First-principles data

crystal & symmetry & theory & elastic shear modulus [GPa] & E-modulus [GPa] \\
\hline
Nb3V5O20 & P4 & r²SCAN+U & 42 & 95 \\
MoBO3 & C2/c & r²SCAN+U & 126 & 320 \\